Computed values

When a free-standing 2D crystal of niobium selenide NbSe2 is calculated with PBEsol, the work function is 5.59 eV.
When a free-standing 2D crystal of zirconium tin telluride ZrSnTe4 is calculated with PBE, the work function is 5.15 eV.